{"formula": "V₄Cr", "sg": "R-3m, rhombohedral", "xc": "r2SCAN", "DOS near EF (about ±0.2 eV) [states/eV per atom]": 1.312}
{"formula": "Ti₃SiC", "sg": "Pm-3m, cubic", "case": "in the Ti₃GaC lattice", "xc": "HSE06", "theoretical energy band gap [eV]": 0.00}